DFT results

Calculations on tetragonal Fe$_5$Pt$_4$Ni (P4/mmm) (+1.5% uniaxial strain parallel to [001]) with HSE12s yield a computed band gap E$_g$ of 0.00 eV.
Calculations on trigonal CsKNaP (P-3m1) with hybrid DFT (HSE06) yield a computed band gap E$_g$ of 1.11 eV.
With evGW0@r2SCAN, we obtain for Cd2ZnSe2Te (I-4m2) a computed band gap E$_g$ of 1.76 eV.
With M05, we obtain for RaSiCl6 (R-3) a computed band gap E$_g$ of 5.35 eV.
Calculations on PdPtSi2 (P4mm) (+1% uniaxial strain along [100], other dimensions held) with revTPSS yield a computed band gap E$_g$ of 0.00 eV.
Calculations on monoclinic Ge$_2$H$_2$Cl$_4$ (P2$_1$/c) with HISS+SOC yield a computed band gap E$_g$ of 6.01 eV.
With hybrid DFT (HSE06), we obtain for orthorhombic CuC$_2$N$_3$ (Pnma) (under biaxial strain of -2% in the (001) plane) (remark: doubtful: it relaxed to a cell whose proportions differ from the given one's by over 8%) a computed band gap E$_g$ of 4.64 eV.
Calculations on orthorhombic Pd$_4$ZnAg$_2$ (Immm) with hybrid DFT (HSE06) yield a computed band gap E$_g$ of 0.00 eV.
Calculations on rhombohedral ScZn$_3$AlO$_6$ (R3m) (under biaxial strain of -1.5% in the (11-20) plane) with DFT (r2SCAN) yield a computed band gap E$_g$ of 2.62 eV.
With MGGAC, we obtain for TiMo3Se6Te2 (Imm2) a computed band gap E$_g$ of 0.00 eV.
With DD-r2SCANH, we obtain for monoclinic ScOBr (C2/m) a computed band gap E$_g$ of 5.79 eV.
With hybrid DFT (HSE06), we obtain for LaAu2Li2 (I4/mmm) (-0.8% biaxial strain in the (001) plane) a computed band gap E$_g$ of 0.00 eV.